We ran rev-vdW-DF2 on the MoF₆* + H* → MoF₅* + HF* step on the (111) surface of Mo (remark: this method puts whole depositions too far uphill) and found that its ΔE_rxn (species adsorbed separately) is -0.85 eV. When the reaction RuO(PhEt)* → Ru(PhEt)* + O* on Ru(10-15) (PhEt: ethylbenzene) is calculated with rev-vdW-DF2 (remark: this method puts whole depositions too far uphill), the ΔE_rxn (species adsorbed separately) is -0.61 eV.